Calculated properties

YGaTeO6 [P-31c] / r²SCAN / density 5.76 g/cm³ / energy above competing phases -17 meV/atom / cohesive energy 5.16 eV/atom